DFT results

Crystal; Symmetry; System; Theory; Remark; Total spin magnetic moment of the cell [Bohr magnetons]; Maximum local spin moment [Bohr magnetons]
Ca2VO3; Immm; neutral V vacancy, 36-atom cell; vdW-DF2; -; 1.001; 2.407
Ga5Al2Sb7; #160; neutral vacancy on the Ga sublattice (VGa) (site 4 of 5), supercell of 42 atoms; DFT-PBEsol; doubtful: it relaxed to a cell whose proportions differ from the given one's by over 8%; 0.951; 0.092
ilmenite nickel titanate; -; Sc on the Ti site (ScTi), sublattice concentration 1/8; DFT (LDA); "not the ground state; doubtful: the moment doesn't fit the electron count, so bands are partly filled on this k-mesh"; 13.39; 1.416
cubic strontium ferrate(IV); -; Zr on the Sr site (ZrSr), sublattice concentration 1/7; DFT-HSE06; -; 30; 3.836
Zn2SeTe; #156; Sb on the Te site (SbTe) (site 3 of 4), sublattice concentration 1/12; DFT-r2SCAN; doubtful: the moment doesn't fit the electron count, so bands are partly filled on this k-mesh; 0.552; 0.088
stannite-type Cu2HgSnSe4; -; Ta on the Sn site (TaSn), sublattice concentration 1/4; DFT-PBEsol; doubtful; 0.477; 0.162
Mn3Al8CdSi; #8; pair in the far arrangement; vdW-DF; doubtful: the moment doesn't fit the electron count, so bands are partly filled on this k-mesh; 6.906; 1.418
NbCo2; #227; Sc on the Nb site (ScNb), sublattice concentration 1/8; DFT-HSE06; doubtful; 32.24; 2.212